Simulation summary

| Crystal | Case | Theory | Remark | Result |
|---|---|---|---|---|
| β-Si3N4(0001) with 6.0 OH and 6.0 NH per nm², carrying the product of O-H* + Ru(PhEt)(Et-chd) → O-Ru(PhEt)(Et-chd·H)* | reaction Ru(PhEt)(Et-chd·H)* + H2 → RuH(PhEt)(Et-chd·H)* + H* (with that H on an atom that held the fragment), 1.50 nm² cell | r2SCAN+rVV10 | not checked against measurements; a product has no bond to the surface, and might desorb; other bonds change too; the slab has a lower form | reaction energy from the separated reactants to the adsorbed products -0.79 eV |
| bare Ru(0001) surface | reaction [C6H5O]* + Hf(NMe2)4 → NMe2* + [C6H5O]Hf(NMe2)3* (Hf(NMe2)4 = tetrakis(dimethylamido)hafnium) at a full inhibitor layer of phenol (bound by phenol → C6H5O* + ½ H2; 2.5 per nm²), less one molecule per cell,, supercell area of 1.57 nm² | optB88-vdW//r2SCAN+rVV10 | not checked against measurements | reaction energy from the separated reactants to the adsorbed products -2.06 eV |
| bare TiN(100) | reaction [C2H2N3]* + Mo(CO)6 → [C2H2N3]Mo(CO)5* + CO at a full inhibitor layer of 1,2,4-triazole (bound by triazole → C2H2N3* + ½ H2; 5.6 per nm²), less one molecule per cell,, 1.78 nm² cell | rev-vdW-DF2//r2SCAN+rVV10 | not checked against measurements | reaction energy from the separated reactants to the adsorbed products -0.03 eV; overall reaction energy, separated reactants to separated products 0.13 eV |
| Si(100)-(2×1), with one H on each dimer atom, carrying the product of Ru(PhEt)(Et-chd) → Ru(PhEt)* + Et-chd | reaction RuH(PhEt)* + H2 → RuH2(PhEt·H)*, supercell area of 1.18 nm² | rev-vdW-DF2//r2SCAN+rVV10 | not checked against measurements; the path runs on past a lower product; the precursor's own reaction is doubtful | reaction energy from the separated reactants to the adsorbed products 1.09 eV |